Simulation summary

compound; functional; remark; result
crystalline TiAlN₂/amorphous HfSiO₄ interface, with 2 O/nm² at the interface; r2SCAN; a learned potential made the glass; "work function of the parted electrode 4.373 eV; unrelaxed work of separation 2.904 J/m²"
film of tetragonal Sn(100) on orthorhombic Ba₂In₂O₅(100); r2SCAN+rVV10; -; shortest distance across 2.05 Å